Calculated properties

At the rev-vdW-DF2//r2SCAN+rVV10 level, an inhibitor layer of 1,3-diisopropylimidazol-2-ylidene (bound by IiPr → C9H15N2* + ½ H2) on bare TiN(100) (1.78 nm² cell) (remark: r2SCAN+rVV10 missed its lab check on layers' densities and losses; its electronic state is in doubt) shows a θ_sat, until sites run out or further molecules gain over 0.5 eV less than the first of 1.7 molecules per nm².
At the optB88-vdW//r2SCAN+rVV10 level, the reaction [C4H7O2]* + Ru(tmm)(CO)3 → [C4H7O2]Ru(tmm)(CO)2* + CO (Ru(tmm)(CO)3 = tricarbonyl(trimethylenemethane)ruthenium) at a full inhibitor layer of butanoic acid (bound by nPrCOOH → C4H7O2* + ½ H2; 6.3 per nm²), less one molecule per cell, on bare ruthenium(0001) (A = 1.57 nm² per cell) (remark: not checked against measurements; from a constrained structure, not a true saddle) shows an ETS relative to the separated reactants of 4.76 eV and an activation barrier from the adsorbed state of 5.23 eV.
At the transition-state theory on rev-vdW-DF2//r2SCAN+rVV10 level, the reaction C5H13O3Si* + H* → C5H14O3Si at a full inhibitor layer of trimethoxy(propyl)silane (bound by Si(nPr)(OMe)3 + H* → SiC5H13O2* + CH4O; 2.0 per nm²) on amorphous WO3 with 4.1 OH per nm² (a model of tungsten's native oxide) (1.46 nm² cell) (remark: r2SCAN+rVV10 missed its lab check on layers' densities and losses; one patch of a glass that a learned potential made; the reference surface relaxed to a lower form) shows an Arrhenius activation energy of the forward reaction at 250 °C of 1.71 eV, a log10 of the forward rate constant in s⁻¹ at 250 °C of -3.7 and a common logarithm of the rate coefficient for the reverse process (per second) at 250 °C of 2.4.
According to rev-vdW-DF2//r2SCAN+rVV10, the reaction MoCl5 → MoCl4* + Cl* at a full inhibitor layer of butyltrihydroxysilane (bound by Si(nBu)(OH)3 → SiC4H11O3* + ½ H2; 5.2 per nm²), less one molecule per cell, on bare Mo(110) (1.54 nm² cell) (remark: not checked against measurements; the reference layer relaxed to a lower form) has a reaction energy to the adsorbed products, relative to the separated reactants of -0.97 eV.
According to r2SCAN+rVV10, the reaction HfCl4 → HfCl3* + Cl* (opening one of the surface's Si-O bonds) on OCH₃-terminated α-cristobalite SiO₂(101) (4.9 OCH₃/nm²) (A = 1.63 nm² per cell) (remark: this method missed its lab check on barriers; a higher saddle may lie on the way) has an activation barrier from the adsorbed state of 1.74 eV and an ETS relative to the separated reactants of 0.68 eV.
According to HSE06-D3(BJ)//r2SCAN+rVV10, the reaction Mo(PhEt)* + H2 → MoH(PhEt·H)* on hydroxylated monoclinic ZrO2(-111), with 4.5 bridging OH per nm², carrying the product of Mo(PhEt)2 → Mo(PhEt)* + PhEt (1.33 nm² cell) (remark: not checked against measurements; the path runs on past a lower product; the precursor's own reaction is doubtful) has a reaction energy to the adsorbed products, relative to the separated reactants of -0.50 eV.
According to transition-state theory on optB88-vdW//r2SCAN+rVV10, the reaction Hf(NMe2)4 → C8H23HfN4* + H* (by C-H scission; Hf(NMe2)4 = tetrakis(dimethylamido)hafnium) at a full inhibitor layer of butyltrihydroxysilane (bound by Si(nBu)(OH)3 → SiC4H11O3* + ½ H2; 5.4 per nm²) on bare Cu(111) (1.48 nm² cell, gas at 10 Pa) (remark: not checked against measurements; a surface atom is drawn up, over an unknown barrier; from a constrained structure, not a true saddle; the final products' energy is unknown; the reference layer relaxed to a lower form; with estimated vibrations) has a log10 of the net rate per site in s⁻¹ at 150 °C, ignoring competing reactions of -31.6, a log10 of the net rate per site in s⁻¹ at 250 °C, ignoring competing reactions of -26.6 and a log10 of the net rate per site in s⁻¹ at 350 °C, ignoring competing reactions of -23.2.
According to transition-state theory on HSE06-D3(BJ)//r2SCAN+rVV10, the reaction C3H9OSi* + H* → C3H10OSi at a full inhibitor layer of (dimethylamino)trimethylsilane (bound by SiMe3(NMe2) + H* → SiC3H9* + C2H7N; 3.1 per nm²) on hydroxylated monoclinic HfO2(-111), with 2.3 terminal OH and 2.3 bridging OH per nm² (1.31 nm² cell) (remark: r2SCAN+rVV10 missed its lab check on layers' densities and losses; a lower path may exist) has an Arrhenius activation energy of the forward reaction at 250 °C of 0.97 eV, a log10 of the forward rate constant in s⁻¹ at 250 °C of 4.1 and a common logarithm of the rate coefficient for the reverse process (per second) at 250 °C of 10.2.
At the transition-state theory on r2SCAN+rVV10 level, the reaction O-[C6H11]* + Ru(EtCp)2 → O-Ru(EtCp)* + [C6H11]EtCp (Ru(EtCp)2 = bis(ethylcyclopentadienyl)ruthenium) at a full inhibitor layer of 3-hexyne (bound by hexyne + H* → C6H11*; 2.8 per nm²), less one molecule per cell, on OH-covered Cu₂O(100) (5.6 bridging OH per nm²), a model for native Cu oxide (10 Pa gas pressure, 1.43 nm² cell) (remark: not checked against measurements; from a constrained structure, not a true saddle; with estimated vibrations) shows a log10 of the net rate per site in s⁻¹ at 150 °C, ignoring competing reactions of -34.4, a log10 of the net rate per site in s⁻¹ at 250 °C, ignoring competing reactions of -28.0 and a log10 of the net rate per site in s⁻¹ at 350 °C, ignoring competing reactions of -23.6.
At the transition-state theory on optB88-vdW//r2SCAN+rVV10 level, HfCl4 adsorbed on a full inhibitor layer of 3-hexyne (bound by hexyne + H* → C6H11*; 2.8 per nm²) on OH-covered wurtzite CoO(0001) (5.7 bridging OH/nm²) as a model for the native oxide on Co (A = 1.40 nm² per cell) (remark: not checked against measurements; this method nearly closes the oxide's gap; with estimated vibrations) shows a common logarithm of k_des in s⁻¹ for the molecularly adsorbed species leaving intact at 150 °C of 12.0 and a common logarithm of k_des in s⁻¹ for the molecularly adsorbed species leaving intact at 250 °C of 12.9.
According to transition-state theory on optB88-vdW//r2SCAN+rVV10, bis(ethylcyclopentadienyl)ruthenium adsorbed on a full inhibitor layer of butanethiol (bound by BuSH + OH* → C4H9S* + H2O; 4.1 per nm²) on amorphous MoO3 with 4.1 OH per nm² (a model of molybdenum's native oxide) (1.46 nm² cell, gas at 10 Pa) (remark: not checked against measurements; one patch of a glass that a learned potential made; with estimated vibrations) has a lg θeq for molecular adsorption at 250 °C, with no reactions considered of -3.5.
According to transition-state theory on rev-vdW-DF2//r2SCAN+rVV10, tetrakis(dimethylamido)hafnium adsorbed on a full inhibitor layer of tris(dimethylamino)(methyl)silane (bound by SiMe(NMe2)3 → SiC5H15N2* + C2H6N*; 1.3 per nm²), less one molecule per cell, on bare tungsten(110) (A = 1.48 nm² per cell) (remark: not checked against measurements; with estimated vibrations) has an Arrhenius Ea for molecular desorption at 250 °C of 1.73 eV, a common logarithm of k_des in s⁻¹ for the molecularly adsorbed species leaving intact at 150 °C of 3.0, a common logarithm of k_des in s⁻¹ for the molecularly adsorbed species leaving intact at 250 °C of 7.0 and a common logarithm of k_des in s⁻¹ for the molecularly adsorbed species leaving intact at 350 °C of 9.7.
According to r2SCAN+rVV10, the reaction O-H* + MoF6 → O-MoF5* + HF on rutile SnO₂(110) terminated by 4.7 terminal and 4.7 bridging OH groups per nm² (A = 1.29 nm² per cell) (remark: not checked against measurements; other bonds change too; sensitive to the slab's thickness) has a reaction energy to the adsorbed products, relative to the separated reactants of -1.01 eV, an overall energy change of reaction from isolated reactants to isolated products of -0.23 eV and a by-product desorption energy of 0.77 eV.
At the rev-vdW-DF2//r2SCAN+rVV10 level, the reaction O-H* + InMe3 → O-InMe2* + CH4 (InMe3 = trimethylindium) at a full inhibitor layer of aniline (bound by aniline + OH* → C6H6N* + H2O; 4.5 per nm²) on amorphous Al₂O₃ surface bearing 7.2 OH groups per nm² (A = 1.11 nm² per cell) (remark: not checked against measurements; one patch of a glass that a learned potential made; the slab has a lower form) shows an ETS relative to the separated reactants of 1.19 eV, an activation barrier from the adsorbed state of 1.59 eV, a change in transition-state energy due to the inhibitor (inhibited − uninhibited, most favorable site on each) of 1.88 eV, a reaction energy to the adsorbed products, relative to the separated reactants of 0.51 eV and an overall energy change of reaction from isolated reactants to isolated products of -1.26 eV.
According to transition-state theory on rev-vdW-DF2//r2SCAN+rVV10, bis(cyclopentadienyl)ruthenium adsorbed on amorphous Si₃N₄ slab terminated by F (4.3 per nm²) and NH (4.3 per nm²) (10 Pa gas pressure, 1.16 nm² cell) (remark: not checked against measurements; one patch of a glass that a learned potential made; the slab has a lower form) has a lg θeq for molecular adsorption at 250 °C, with no reactions considered of -7.7.
According to transition-state theory on optB88-vdW//r2SCAN+rVV10, MoOCl4 adsorbed on bare rhodium(111) (10 Pa gas pressure, 0.99 nm² cell) (remark: not checked against measurements; a lower, reacted state exists; its electronic state is in doubt; r2SCAN+rVV10's magnetism here may be an artefact) has a lg θeq for molecular adsorption at 250 °C, with no reactions considered of 0.0.
According to optB88-vdW//r2SCAN+rVV10, the reaction Ru(CO)3(chd·H)* + H2 → Ru(CO)2(chd·H)(H2)* + CO on amorphous TiO2 with 4.1 OH per nm², carrying the product of O-H* + Ru(chd)(CO)3 → O-Ru(CO)3(chd·H)* (A = 1.46 nm² per cell) (remark: not checked against measurements; one patch of a glass that a learned potential made) has a reaction energy to the adsorbed products, relative to the separated reactants of 0.88 eV, an overall energy change of reaction from isolated reactants to isolated products of 1.07 eV and a by-product desorption energy of 0.20 eV.
According to transition-state theory on optB88-vdW//r2SCAN+rVV10, the reaction Ru(EtCp)2 → Ru(EtCp)* + EtCp* (Ru(EtCp)2 = bis(ethylcyclopentadienyl)ruthenium) at a full inhibitor layer of aniline (bound by aniline → aniline*; 1.3 per nm²), less one molecule per cell, on bare iridium(111) (10 Pa gas pressure, 1.59 nm² cell) (remark: not checked against measurements; from a constrained structure, not a true saddle; with estimated vibrations) has a common logarithm of the rate coefficient for the reverse process (per second) at 250 °C of 4.2 and a log10 of the reactive uptake coefficient at 250 °C of 0.0.